ordered In0.2Ga0.4Al0.4P (#119), (100) surface, 7.8-Å-thick slab by LDA -> calculated VBM–CBM gap 1.04 eV
La4Se3Sn (#139) by PBEsol -> minimum optical phonon frequency ω_min at the Γ point (imaginary modes negative) 65.43 cm^-1
AsNTi2 (#160), (11-20) surface, 9.4-Å-thick slab by r2SCAN+D3(BJ) -> electron work function 4.20 eV
ZrTi5Fe4Cu2 (I4/mmm) by r²SCAN -> D(E) averaged from about 0.4 eV below to about 0.4 eV above EF 0.700 states/eV per atom, formation energy referenced to the P4/mmm phases of Zr3Fe2Cu and Ti3Fe2Cu 37.02 meV atom⁻¹
Ir2La2Ni (#71) by PBEsol -> bulk modulus 124 GPa
CdCl6CrRb (#149), manganese substituting for chromium (MnCr), substituted fraction x = 1/6 by r²SCAN -> energy of substitution 0.74 eV
Al5Cu7Zr (#8), cadmium substituting for aluminum (CdAl) (next to 5 Al, 8 Cu and 1 Zr), substituted fraction x = 1/10 by r²SCAN -> energy of substitution 1.05 eV
K2Te3 (#62), sodium substituting for potassium (NaK), substituted fraction x = 1/24 by LC-ωPBE -> calculated max. energy gap near EF 6.046 eV, calculated HOMO-LUMO gap 6.046 eV